DFT results

NH2 adsorbed on a (0001) ruthenium surface already carrying 1.9 ethylcyclopentadienyl ligands per square nanometer, supercell area of 1.59 nm² by rev-vdW-DF2 (remark: this method missed its lab check on clean surfaces) => E_form using NH3 gas and H2 gas as references -0.52 eV
Mo(CH2CHCH2)Cp adsorbed on Mo(111) by rev-vdW-DF2 (remark: this method missed its lab check) => reaction energy of formation from solid molybdenum, gaseous CH4 and gaseous H2 5.45 eV
CCHCHCHC adsorbed on the Ir(111) surface by optB88-vdW//rev-vdW-DF2 (remark: the same calculation in rev-vdW-DF2 missed its lab check) => E_form using CH4 gas and H2 gas as references 4.48 eV
SiClF2/MoSi2(10-11) (hexagonal phase, Si termination) by optB88-vdW//rev-vdW-DF2 (remark: the same calculation in rev-vdW-DF2 missed its lab check; some starts fell apart, so it may be short-lived) => formation energy relative to HF(g), SiH4(g), HCl(g) and H2(g) -4.13 eV
interstitial N2 in a-InGaZnO4 (cooling rate 3 K/ps), site beside a cavity, molecular N2 when q = 0, no metal–N bond at either end, n-type limit with EF at the CBM, vs. N2 gas by HSE06 (relaxed in HSE06) (remark: a learned potential made the glass; not checked against measurements; without dispersion; one site in one model; includes a lasting rearrangement of the glass) => formation energy in charge state 0 0.92 eV
cyclo[CCCHCHCH] adsorbed on Al/Sc-terminated Al3Sc(111) precovered with 13.8 Al per nm², supercell area of 1.16 nm² by optB88-vdW//rev-vdW-DF2 (remark: the same calculation in rev-vdW-DF2 missed its lab check on clean surfaces; the surface itself rearranges; an adsorbed state may be short-lived) => E_form using CH4 gas and H2 gas as references 5.53 eV, E_ads − E_ads(clean surface), positive if weaker 0.40 eV
N(CH3)2 adsorbed on NiSi(111) exposing both Ni and Si atoms by optB88-vdW//rev-vdW-DF2 (remark: the same calculation in rev-vdW-DF2 missed its lab check) => E_form (ref. CH4(g), NH3(g), H2(g)) 0.56 eV
Rh(EtCp) adsorbed on Rh(111) precovered with 4.0 N per nm², 1.01 nm² cell by r²SCAN+rVV10//rev-vdW-DF2 (remark: the same calculation in rev-vdW-DF2 missed its lab check on clean surfaces; the slab's lower magnetic state isn't used) => reaction energy of formation from solid rhodium, gaseous CH4 and gaseous H2 6.29 eV, E_ads − E_ads(clean surface), positive if weaker -0.33 eV
one added water molecule (whole or as two hydroxyls) in amorphous In-Zn oxide (In:Zn = 1:2), at a site beside a void where it rests at charge 0 as two hydroxyls, with O bonded to Zn at 2.02 Å, In at 2.15 Å, In at 2.26 Å, and O bonded to Zn at 2.01 Å, Zn at 2.04 Å, In at 2.16 Å, Fermi level at the conduction band minimum, against water vapour by HSE06 (relaxed in HSE06) (remark: a learned potential made the glass; not checked against measurements, and a related check on crystals missed; without dispersion; one site in one model) => formation energy in charge state 0 -0.81 eV
CH2C(O)CHCCH adsorbed on IrAl(110) exposing both Al and Ir atoms by rev-vdW-DF2 (remark: this method missed its lab check) => E_form (ref. CH4(g), H2O(g), H2(g)) 5.07 eV
fluorine interstitial defect in a-Ga-Zn-O, Ga/Zn = 1/2, site where it relaxes to a fluoride ion in the -1 charge state, d(F–Zn) = 1.98, 2.09, 2.13 Å, EF = EC, μ_F = ½E(F2) by HISS (remark: a learned potential made the glass; not checked against measurements; one site in one model; includes a lasting rearrangement of the glass) => formation energy in charge state -1 -4.16 eV
Pt(CH2)(CH3) adsorbed on Si-terminated PtSi(011) (axes b < a < c) by rev-vdW-DF2 (remark: this method missed its lab check) => reaction energy of formation from solid platinum, gaseous CH4 and gaseous H2 1.41 eV
atomic B adsorbed on Si-terminated MnP-type RhSi(011) (axes b < a < c) by optB88-vdW//rev-vdW-DF2 (remark: the same calculation in rev-vdW-DF2 missed its lab check) => E_form using BH3 gas and H2 gas as references 0.23 eV
Ta(NH3)I5 adsorbate on an ε-TaN(10-11) slab with N termination by RPBE//rev-vdW-DF2 (remark: the same calculation in rev-vdW-DF2 missed its lab check; some starts fell apart, so it may be short-lived) => formation energy taking Ta(s), HI(g), NH3(g) and H2(g) as the reference states -5.40 eV
CHCCHCC adsorbed on NiAl(110) exposing both Al and Ni atoms by r²SCAN+rVV10//rev-vdW-DF2 (remark: the same calculation in rev-vdW-DF2 missed its lab check) => E_form using CH4 gas and H2 gas as references 8.51 eV
N on O's site in amorphous In-Zn oxide (In:Zn = 1:1), at an O site originally bonded to Zn at 1.96 Å, In at 2.02 Å, In at 2.14 Å, Fermi level at the conduction band minimum, against ½N2 and ½O2 by DD-PBE0 (remark: a learned potential made the glass; not checked against measurements, and a related check on crystals missed; a single hole may be bound too weakly; one site in one model) => formation energy in charge state 0 4.57 eV
Cl on O's site in amorphous In-Ga oxide (In:Ga = 1:1), at an O site originally bonded to Ga at 1.98 Å, Ga at 2.04 Å, In at 2.16 Å, In at 2.54 Å, Fermi level at the conduction band minimum, against ½Cl2 and ½O2 by DD-PBE0 (remark: a learned potential made the glass; not checked against measurements; one site in one model) => formation energy in charge state +1 2.13 eV, formation energy in charge state -1 3.88 eV
O vacancy near the interface of HfO2 on SiO2 on Si(001), 1.3 Å into the amorphous SiO2 from interface 4, the lower (001) face of Si against SiO2, at a site bonded to 2 Si, Fermi level at the VBM of Si, against O2 molecules by HISS (remark: one site in one model; not checked against measurements) => defect formation energy in charge state +2 6.52 eV, defect formation energy in charge state +1 6.79 eV, defect formation energy in charge state 0 6.02 eV